We ran HISS on the (100) facet of orthorhombic Ga5NAs4 in #44 (slab thickness = 7.7 Å) and found that its computed band-gap energy is 2.34 eV.
We ran r²SCAN on monoclinic HfPt8 in #12 and found that its computed band-gap energy is 0.00 eV.
We ran BEEF-vdW on CaMgTi2O6 in Pmn21 and found that its computed band-gap energy is 2.48 eV.
When trigonal ordered Hg0.25Zn0.75Se in #156 is calculated with HISS, the computed band-gap energy is 1.55 eV.